Computed values

When a C atom (bonded to 1 O at 1.56 Å and 3 Si at 1.85 to 1.96 Å; 3.0 Å from the defect's centre; 0.7 Å into the 4H-SiC from the interface) at a C vacancy (charge +2; 2.2 Å into the 4H-SiC from the interface) in a stack of 4H-SiC(11-20)/SiO2 interface structure is calculated with HSE06 ΔSCF (remark: atoms' shifts narrowly missed their lab check; one small model of the interface; atoms move off their sites), the core-level C 1s binding-energy shift (relative to the same atom without the defect) is 1.50 eV.